DFT results

Compound; Symmetry; Case; Functional; Total energy with respect to the Cm configuration with 52% unlike-atom pairs [meV per atom]
Ga7P4Sb3; No. 8; ordered Cm structure with 33% unlike-atom pairs; PET-OMAD-S+D3(BJ) (machine-learned potential); 2.966